[DD-RSH-CAM] Ba2TiPdO6 (space group Fm-3m), on the lattice of Ba2ZrPdO6: calculated band gap = 2.06 eV